Computed values

At the LDA level, Al4GaN2As3 [R3m] (-0.75% equibiaxial strain in (0001)) shows a D(E) averaged from about 0.2 eV below to about 0.2 eV above E_F of 0.077 states/eV per atom, a strain energy of 1.158 meV atom⁻¹ and a mean in-plane stress σ_∥ (positive = tensile) of -1.401 GPa.
At the r2SCAN level, Al3P2As [Pmm2] shows an electron band mass of 0.31 m_0.
At the B3LYP level, antiperovskite Ca3NBi [Pm-3m] (at 1 GPa) shows a calculated direct gap E_g,dir of 1.573 eV.
At the PET-MAD-S 1.6 (machine-learned potential) level, GaRuSr2 [R3m] (+1.5% equibiaxial strain in (0001)) shows a wavenumber of the lowest-lying optical phonon at the Brillouin zone centre (negative if imaginary) of 78.12 1/cm.
According to LDA, Al4Ga3P6As [R3m] has a direction-averaged hole mass m_h (harmonic mean) of 0.261 m_0.
According to PBEsol, LiHf2N3 [P-3m1] has a direction-averaged hole mass m_h (harmonic mean) of 0.737 m_0, a Hill shear modulus of 93.63 GPa, a Hill-averaged Young's modulus of 232.4 GPa, an elastic constant C11 of 434.7 GPa and an elastic constant C12 of 111.8 GPa.
At the rVV10 level, α-lead(II) oxide (-1.5% equibiaxial strain in (110)) (remark: without LO-TO splitting) shows a highest optical phonon frequency at Γ of 407 1/cm.
According to TASK, oxalic acid (C2H2O4) [P21/c] (under 3 GPa pressure) has a calculated energy band gap of 3.99 eV.